Calculated properties

Within rev-vdW-DF2, TeOI₂ in Pmmn, No. 59 is found to have a hole eff. mass (directional harmonic avg.) of 1.087 m_0, a G_VRH of 9.92 GPa, a VRH Young's modulus of 24.71 GPa and a ν_VRH of 0.245.
Zn₆SSe₂Te₃ in Pmm2, No. 25 was studied in PBEsol, where its hole eff. mass (directional harmonic avg.) equals 0.210 m_0, its G_VRH equals 26.64 GPa, its VRH Young's modulus equals 69.33 GPa, its ν_VRH equals 0.301 and its isotropic aggregate V_P equals 4.143 km s⁻¹.
Within LDA, Cd₅SeTe₄ in I4̄, No. 82 is found to have a hole eff. mass (directional harmonic avg.) of 0.104 m_0.
Within PBEsol+D3, Zn₅MgS₆ in C222, No. 21 is found to have a hole eff. mass (directional harmonic avg.) of 0.399 m_0.
C17H22B10 in P-1 (at 0.5 GPa) was studied in r2SCAN+D3(BJ) (remark: doubtful), where its hole eff. mass (directional harmonic avg.) equals 4.181 m_0.
Within mBEEF, BeMgSi₂As₄ in I4̄, No. 82 (-1% biaxial strain parallel to (001)) is found to have a hole eff. mass (directional harmonic avg.) of 0.304 m_0, an E(ε) − E(0) of 1.672 meV atom⁻¹ and an avg. in-plane stress (+ = tension) of -1.256 GPa.
K₃SiH₇ in P4/mbm, No. 127 was studied in PBEsol, where its hole eff. mass (directional harmonic avg.) equals 1.822 m_0.
Within r2SCAN, PtN2 in Pa-3 (-1.5% biaxial strain in the (111) plane, other dimensions held) is found to have a hole eff. mass (directional harmonic avg.) of 0.281 m_0, an E(ε) − E(0) of 10.14 meV atom⁻¹ and an avg. in-plane stress (+ = tension) of -12.05 GPa.
InBiV2O8 in I-4 was studied in GAM (remark: doubtful), where its hole eff. mass (directional harmonic avg.) equals 1.734 m_0.
Within SCAN+rVV10, MgTlSbBr₆ in P3̄1m, No. 162 (remark: doubtful: it relaxed to a cell whose proportions differ from the given one's by over 8%) is found to have a hole eff. mass (directional harmonic avg.) of 1.561 m_0 and a ΔE relative to the P312 configuration of 36.47 meV atom⁻¹.
MgCaPH in R3̄m, No. 166 (+2% biaxial strain parallel to (0001)) was studied in PBEsol, where its hole eff. mass (directional harmonic avg.) equals 0.375 m_0, its E(ε) − E(0) equals 5.473 meV atom⁻¹ and its avg. in-plane stress (+ = tension) equals 2.423 GPa.
Hf₇Pb₂O₁₆ in R3̄, No. 148 was studied in r2SCAN (remark: doubtful), where its hole eff. mass (directional harmonic avg.) equals 1.057 m_0.
NaCN (sodium cyanide) in R3m, No. 160 was studied in HSE06 (remark: doubtful), where its hole eff. mass (directional harmonic avg.) equals 5.635 m_0.
Within TASK, C₆HCl₂N₃O₆ in C2, No. 5 (under 1.5 GPa) (remark: doubtful) is found to have a hole eff. mass (directional harmonic avg.) of 5.035 m_0.
Within LAK, cubic perovskite potassium niobium oxide (under 8 GPa) (remark: doubtful) is found to have a hole eff. mass (directional harmonic avg.) of 1.533 m_0.
Within PBEsol, HgSn₂Pb₂S₅ in Cm, No. 8 (under biaxial strain of +1.5% in the (001) plane, other dimensions fixed) is found to have a hole eff. mass (directional harmonic avg.) of 0.257 m_0, an E(ε) − E(0) of 3.220 meV atom⁻¹ and an avg. in-plane stress (+ = tension) of 1.415 GPa.
SiSe2 in C2221 was studied in rev-vdW-DF2, where its hole eff. mass (directional harmonic avg.) equals 1.712 m_0.
Within LDA, W₃Se₃S₂Te in Cm, No. 8 is found to have a hole eff. mass (directional harmonic avg.) of 0.832 m_0.
HfAg₂Se₃ in C2/m, No. 12 was studied in PBEsol, where its hole eff. mass (directional harmonic avg.) equals 0.659 m_0.
Within r2SCAN-L, rhombohedral CuScO₂ (+1.5% biaxial strain parallel to (0001)) (remark: doubtful) is found to have a hole eff. mass (directional harmonic avg.) of 1.036 m_0.
Within r2SCAN+rVV10, TaTlO₄ in P2/c, No. 13 is found to have a hole eff. mass (directional harmonic avg.) of 0.970 m_0.
rhombohedral BiFeO3 in R3c (+2% biaxial strain in the (11-20) plane) was studied in PBEsol, where its hole eff. mass (directional harmonic avg.) equals 3.051 m_0, its maximum site-projected spin moment equals 3.543 μB, its E(ε) − E(0) equals 4.561 meV atom⁻¹ and its avg. in-plane stress (+ = tension) equals 2.946 GPa. In the lab, unstrained BiFeO3 (perovskite, R3c) shows an ordered moment of 3.7 μB (for Fe, neutron diffraction).
Within PBEsol, Rb₂Se₅ in C2/m, No. 12 (in the K₂Se₅ lattice) is found to have a hole eff. mass (directional harmonic avg.) of 0.403 m_0.
Within HSE06+D3, CCl₄ (tetrachloromethane) in Cmc2₁, No. 36 (remark: doubtful) is found to have a hole eff. mass (directional harmonic avg.) of 3.342 m_0.
Within rSCAN, HgMgTe₂ in Pmn2₁, No. 31 (-1.5% strain applied along the [010] axis) is found to have a hole eff. mass (directional harmonic avg.) of 0.415 m_0, an E(ε) − E(0) of 0.960 meV atom⁻¹ and a uniaxial stress (+ tensile, − compressive) of -0.585 GPa.
beta-lithium orthotantalate in C2/c, No. 15 (+2% [001] uniaxial strain, lateral dimensions fixed) was studied in r2SCAN (remark: doubtful), where its hole eff. mass (directional harmonic avg.) equals 2.046 m_0.
Within HSE06, TlIn4I5 in R-3m (remark: doubtful) is found to have a hole eff. mass (directional harmonic avg.) of 0.302 m_0.
SnGe₄SiN₈ in I4̄, No. 82 was studied in SCAN+rVV10 (remark: doubtful), where its hole eff. mass (directional harmonic avg.) equals 1.476 m_0.
Within PBEsol, Pb₄SSe₃ in Cmmm, No. 65 (remark: doubtful: the gap is so narrow that the bands may be inverted) is found to have a hole eff. mass (directional harmonic avg.) of 0.108 m_0.
Ga₂In₂YN₅ in Immm, No. 71 was studied in PBEsol, where its hole eff. mass (directional harmonic avg.) equals 0.507 m_0.
Within WC, BiZrSrSbO₈ in Cm, No. 8 is found to have a hole eff. mass (directional harmonic avg.) of 2.597 m_0.
SiCl₃ in R3̄, No. 148 (shear strain of +0.75% between the [11̄00] and [112̄0] directions) was studied in rev-vdW-DF2 (remark: doubtful), where its hole eff. mass (directional harmonic avg.) equals 2.388 m_0.